We ran LDA on a Bi substitutional (Bi_{Se}) in Se (P3₁21) (biaxial ε_∥ = -2.25% on (0001), doping level 1/27) and found that its ΔE_sub is 0.0 eV. We ran PBEsol on the L12 TiPt₃(111) surface (Pm3̄m) (9.0 Å slab) and found that its specific surface energy is 2.0 J/m2. We ran HSE06@PBE on a 2D form of orthorhombic TlF (Pbcm) (2 ML) and found that its ionization energy is 6.5 eV. When the FeCoPtNi(110) surface (P4mm) (7.3 Å slab) is calculated with PBE, the D(E) averaged from about 0.2 eV below to about 0.2 eV above E_F is 0.994 states/eV per atom, the spin polarisation near the Fermi level is -57.54 % and the maximum site-projected spin moment is 3.085 μB.